compound; symmetry; case; method; remark; result
ordered GaAs₀.₈Sb₀.₂; R3m; -; PET-OMAD-S (machine-learned potential); -; lowest optical phonon frequency at Γ (imaginary shown as negative) 37.09 cm^-1
S1 Si1; Cmc2₁; (010)-plane biaxial strain: +3%, cell clamped out of plane; HSE06+D3(BJ); -; lowest optical phonon frequency at Γ (imaginary shown as negative) 47.61 cm^-1
S2 Si1; P6₃22; -; N12; -; "lowest optical phonon frequency at Γ (imaginary shown as negative) -155.7 cm^-1; mean electronic dielectric constant ε∞ 4.736; direction-averaged n(0) 2.176; birefringence (ne − no) 0.166"
layered LiMoO2; R-3m; -; HSE12s; -; lowest optical phonon frequency at Γ (imaginary shown as negative) 260.7 cm^-1
ordered Mg₀.₅Hg₀.₅Se₀.₇₅Te₀.₂₅; P3m1; (0001) biaxial strain, ε = +1%; DFT-r2SCAN; -; lowest optical phonon frequency at Γ (imaginary shown as negative) 18.59 cm^-1
Al1 As1 Ca2 O6; Fm3̄m; keeping the Sr₂AlAsO₆ lattice; DFT-r2SCAN; -; "lowest optical phonon frequency at Γ (imaginary shown as negative) -171.4 cm^-1; mean electronic dielectric constant ε∞ 3.725; direction-averaged n(0) 1.930; birefringence (ne − no) 0.000"
Hf1 S6 Ti1 Zr1; P312; keeping the HfZrTiSe₆ lattice; r²SCAN+D3(BJ); -; lowest optical phonon frequency at Γ (imaginary shown as negative) 43.40 cm^-1
ordered W₀.₅Mo₀.₅Ru₂Cu; Amm2; -; DFT-PBEsol; -; "lowest optical phonon frequency at Γ (imaginary shown as negative) 110.4 cm^-1; electron-phonon coupling constant λ 0.524; mean free path of electrons at 300 K 2.812 nm"
Ga2 Ni1 Zr6; P6̄2m; at a pressure of 2 GPa; PET-MAD-S 1.6 (machine-learned potential); -; lowest optical phonon frequency at Γ (imaginary shown as negative) 101.1 cm^-1
delta-Pd₂Al₃; P3̄m1; (112̄0)-plane biaxial strain: +2%, cell clamped out of plane; DFT-HSE06; -; lowest optical phonon frequency at Γ (imaginary shown as negative) 133.2 cm^-1
hcp Al; -; under +2.4% shear between [11̄00] and [0001]; DFT-PBEsol; -; lowest optical phonon frequency at Γ (imaginary shown as negative) 143.8 cm^-1
Ir1 Ni2 Ru3; P3m1; -; DFT-HSE06; -; lowest optical phonon frequency at Γ (imaginary shown as negative) 77.80 cm^-1
Au1 Mo1 Zr2; P4/mmm; -; DFT-PBEsol; doubtful: differences from other cells or methods may come from unequal k-meshes, smearings or other settings; lowest optical phonon frequency at Γ (imaginary shown as negative) 104.4 cm^-1
CoV2S6; C2/m; -; r²SCAN+D3(BJ); -; lowest optical phonon frequency at Γ (imaginary shown as negative) -121.8 cm^-1
paraguanajuatite (Bi₂Se₃); -; under uniaxial strain of -4.5% in the [0001] direction, other dimensions fixed; GFN1-xTB (tight binding); -; lowest optical phonon frequency at Γ (imaginary shown as negative) 50.28 cm^-1
La2GaFeO6; R-3; -; PET-OMat-S (machine-learned potential); not the ground state; lowest optical phonon frequency at Γ (imaginary shown as negative) 25.38 cm^-1
Al3 As2 Sb1; P3m1; at a pressure of 1 GPa; DFT-PBEsol; -; "lowest optical phonon frequency at Γ (imaginary shown as negative) 34.22 cm^-1; average κL at 300 K 20.47 W/m-K; in-plane (⊥ c) lattice thermal conductivity at 300 K 24.99 W/m-K; mean κ_lat of the monoisotopic crystal at T = 300 K 20.59 W/m-K"
Ta2NbSiC4; P3m1; -; DFT-HSE06; -; lowest optical phonon frequency at Γ (imaginary shown as negative) 75.99 cm^-1
ZrCdIn2; P4/mmm; -; DFT-r2SCAN; -; lowest optical phonon frequency at Γ (imaginary shown as negative) 104.4 cm^-1
Sc2MnCo2Sn; P-3m1; -; DFT-r2SCAN; -; lowest optical phonon frequency at Γ (imaginary shown as negative) 94.62 cm^-1
Ca1 O1 Sr1 Te1; P6₃mc; -; SevenNet-l3i5 (machine-learned potential); -; lowest optical phonon frequency at Γ (imaginary shown as negative) 41.36 cm^-1
Bi2 Pd1 Sn1; Cmmm; keeping the PdSnSb₂ lattice; DFT-PBEsol; -; lowest optical phonon frequency at Γ (imaginary shown as negative) 32.58 cm^-1
Ca3 O6 W1; C2/m; uniaxial strain ∥ [100]: +3%; DFT-PBEsol; -; "lowest optical phonon frequency at Γ (imaginary shown as negative) -28.85 cm^-1; mean electronic dielectric constant ε∞ 4.393; direction-averaged n(0) 2.096"
ordered ZrTaSi₀.₅Ge₀.₅; Imma; (001)-plane biaxial strain: +2%, cell clamped out of plane; DFT-PBEsol; -; lowest optical phonon frequency at Γ (imaginary shown as negative) 59.42 cm^-1
CuTaGe; I4/mmm; -; DFT-PBEsol; -; "lowest optical phonon frequency at Γ (imaginary shown as negative) 85.95 cm^-1; phonon contribution to the basal-plane electrical resistivity at 300 K 26.96 micro-ohm cm; phonon resistivity ρph parallel to c at T = 300 K 27.48 micro-ohm cm; electron-phonon coupling constant λ 0.274; mean free path of electrons at 300 K 10.33 nm"
ZnCdI4; P2221; -; DFT-PBEsol; -; "lowest optical phonon frequency at Γ (imaginary shown as negative) 22.07 cm^-1; mean electronic dielectric constant ε∞ 4.492; direction-averaged n(0) 2.119"
Pb4 S1 Se4 Zn1; Imm2; -; DFT-r2SCAN; -; lowest optical phonon frequency at Γ (imaginary shown as negative) -111.5 cm^-1
Ag3 Nb1 Ta1 W1; Pm; -; DFT-PBEsol; -; lowest optical phonon frequency at Γ (imaginary shown as negative) 30.28 cm^-1
ordered Sc₀.₂₅Al₀.₇₅N; Amm2; at a pressure of 20 GPa; DFT-PBEsol; -; "lowest optical phonon frequency at Γ (imaginary shown as negative) 157.6 cm^-1; average κL at 300 K 76.72 W/m-K; mean κ_lat of the monoisotopic crystal at T = 300 K 76.78 W/m-K"
Au1 Ba2 P2 Pd1; P6̄m2; -; MACE-MPA-0 (machine-learned potential); -; lowest optical phonon frequency at Γ (imaginary shown as negative) 59.07 cm^-1
double perovskite Sr2AlTaO6; Fm-3m; +3% biaxial strain in the (110) plane; DFT-PBEsol; -; "lowest optical phonon frequency at Γ (imaginary shown as negative) -56.57 cm^-1; mean electronic dielectric constant ε∞ 4.388; direction-averaged n(0) 2.095"
C1 O3 Sr1; R3m; uniaxial strain ∥ [0001]: -0.75%; DFT-PBEsol; -; lowest optical phonon frequency at Γ (imaginary shown as negative) 126.1 cm^-1